formula & symmetry & system & functional & remark & result \\
\hline
Si vacancy defect near the (110) Si/SiO2 interface & - & depth 2.9 Å in Si (interface 1), site coordinated by 4 Si & hybrid DFT (HSE06) & one site in one model; this method missed its lab check & thermodynamic transition level ε(0/-1) relative to the Si valence band maximum 0.68 eV; E_CBM(Si) − ε(0/-1) 0.44 eV; defect level (0/-1) above EV of a-SiO2 4.22 eV; separation between the amorphous SiO2 conduction-band edge and the 0/-1 trap level, EC − Et 3.25 eV \\
amorphous multicomponent oxide with In, Ga and Zn cations in a mole ratio of 1:1:4 & - & O atom (of a hydroxyl; neighbours Zn at 1.94 Å (which has 4 O), In at 2.06 Å (3 O); H at 1.015 Å; 1.01 Å from the defect) at interstitial H (charge -1; as a hydroxyl; nearest metals Zn at 2.2 Å, Zn at 2.3 Å, In at 2.5 Å, Zn at 2.7 Å and Zn at 2.9 Å) & r2SCAN ΔSCF & a learned potential made the glass; metals trap two of the electrons, and in HSE06 such forms are almost never as stable as charge +1; includes a lasting rearrangement of the glass; without the cell's charged background, about 0.2 eV higher per unit of positive charge & O 1s core-level binding energy shift relative to the O average in the defect-free film 0.51 eV \\
gas-phase dissociative electron attachment e⁻ + TaCpCl4 → TaCl4 + Cp⁻ & - & - & ωB97M-V//ωB97X-D3(BJ) & not checked against measurements & minimum energy thermochemically required for the reaction at 0 K 1.09 eV \\
diamond cubic Si & - & Ta_i, charge +1, spin 1, about C3v symmetry, nucleus: Ta with 10 Si at 2.44 to 2.81 Å, part of the defect and with the most spin & hybrid DFT (HSE06) & transition-metal guests' couplings missed their lab check; the ground state is unsure; sensitive to the k-mesh; much of the isotropic part may be the PAW potential's error; the PAW potential made test molecules' isotropic parts too large; the orbital term is left out, and may be large; the isotropic part lacks core polarization; in a test radical the isotropic part was over 25% off the all-electron value & Fermi contact term of the ¹⁸¹Ta hyperfine coupling -87.8 MHz \\
gas-phase dissociative ionization e⁻ + Te(vinyl) → Te⁺ + C2H3 + 2 e⁻ & - & - & B2GP-PLYP-D3(BJ)//ωB97X-D3(BJ) & not checked against measurements & minimum energy thermochemically required for the reaction at 0 K 11.53 eV \\
one Pb atom on free-standing graphene with a four-atom hole (one C and its three neighbours) & - & where it lands & r2SCAN+rVV10 & - & atoms-in-molecules (AIM) charge on Pb 0.94 e; Hirshfeld spin moment of Pb 0.00 μB; net spin magnetization 0 μB; minimum Pb–C distance 2.47 Å \\
MoF6 adsorbed on bare θ-TaN(0001), ending in Ta & - & coverage 1.12 per nm², reacted: split into MoF4 (on Ta) and 2 × F (on Ta), 2 Mo-F bonds opened & r2SCAN+rVV10 & this method missed its lab check; the surface is metastable, as it has a lower form; other products may be lower & adsorption energy of the reacted state relative to the gas-phase molecule (negative if exothermic) -7.39 eV \\
Cs-I & - & at the r2SCAN equilibrium geometry & LAK & - & G/A (ballistic) across (001) 0.242 ×10¹⁵ S/m²; G/A (ballistic) across (110) 0.236 ×10¹⁵ S/m²; G/A (ballistic) across (111) 0.242 ×10¹⁵ S/m² \\
cubic LiF & Fm-3m & (110) facet, slab with a stepped cut, 15.5 Å thick, in-plane periodicity 3.99 Å by 5.64 Å & DFT (r2SCAN) & may be a surface state & ionization energy from the highest occupied level 8.07 eV \\
a-TiO2 (4.1 OH/nm²) & - & reaction [C6H6N]* + TiCl4 → Cl* + [C6H6N]TiCl3 at a full inhibitor layer of aniline (bound by aniline + OH* → C6H6N* + H2O; 2.7 per nm²), less one molecule per cell,, 1.46 nm² periodic slab model & HSE06-D3(BJ)//r2SCAN+rVV10 & not checked against measurements; one patch of a glass that a learned potential made & reaction energy to the fully separated products, referenced to the separated reactants 0.03 eV \\
HfO2/SiO2 on Si(001) (model 2) & - & model's only O atom bonded to five Hf in the amorphous HfO2 in a stack & PBEsol on HSE06 geometries & atoms' shifts narrowly missed their lab check; one small model of the interface; includes this model's interface dipole & initial-state O 1s binding-energy shift (relative to the mean line inside the amorphous SiO2 on the channel's upper face) -0.73 eV \\
amorphous multicomponent oxide with In, Ga and Zn cations in a mole ratio of 3:1:1 & - & In atom (bonded to 5 O at 2.05 to 2.29 Å), melt-quench model no. 1, without defects & r2SCAN with semicore states & such values missed their lab check, which had only other elements; a learned potential made the glass & QCC C_Q for In-115 153 MHz \\
Nb(110) with 3.3 F/nm² on the terrace & - & etch step *NbF + *F → NbF2(g) (the Nb is an adatom, and takes F from the terrace), in-plane supercell area: 1.23 nm2 & r2SCAN+rVV10 & not checked against measurements; the open-shell product is less sure & net reaction energy after product desorption 4.21 eV; ΔE_des of the gaseous product 3.56 eV; product desorption energy from the most stable adsorption geometry found 4.49 eV \\
excess Si atom in non-crystalline Ta4N5 & - & initially placed in the largest voids and relaxed, averaged over sites & DFT (r2SCAN) & a learned potential made the glass & net Bader charge on Si at the saddle point of the lowest-barrier jump 1.14 e; V_Bader(Si) at the lowest-barrier saddle point 12.3 Å³; magnetic moment of Si at the saddle point of the lowest-barrier hop 0.0 μB; d_min(Si–X), X = any atom, at the lowest-energy-barrier saddle point 1.76 Å \\
aminated monoclinic HfO2(001) with bridging NH2 at 3.8 per nm² and bridging OH at 3.8 per nm² & - & etch step *Hf + *NH2 + HCl(g) + H2O(g) → *Hf-Cl + H2O(g) + NH3(g) (HCl turning NH2 into NH3, with H2O as the proton's relay), in-plane supercell area: 1.06 nm2 & RPBE//r2SCAN+rVV10 & not checked against measurements; a better way to the gas may need less; the surface is metastable, as it has a lower form & combined desorption energy of the two gas-phase products 0.33 eV \\
NiSi & Pnma & Pd on Si's site & DFT (r2SCAN) & not checked against measurements; may not be converged with the cell's size & solution energy of Pd relative to bulk Pd and bulk Si 1.18 eV \\